Computed values

## InAu4Mn3 (I4/mmm)
GGA-PBEsol results
remark: not the ground state
calculated density: 13.40 g/cm3
mean nearest-neighbor separation: 2.746 Å
lattice parameter along the a axis: 4.480 Å
c lattice constant: 13.19 Å
⟨d⟩ from the Au site to its 12 NNs: 2.904 Å

## H8NC3Cl (P2_1/c), +2.4% [010] uniaxial strain, lateral dimensions fixed
HSE results
theoretical min. direct gap: 7.061 eV
directionally averaged hole effective mass (harmonic mean): 3.394 m₀

## AgPt4Eu (F-43m)
HSE results
remark: not the ground state; doubtful
density of states within about 0.2 eV of the Fermi energy: 0.492 states/eV per atom

## Y2Se3 (P-3m1)
GGA-PBEsol results
directionally averaged hole effective mass (harmonic mean): 0.258 m₀
median photon energy of the optical transitions: 4.258 eV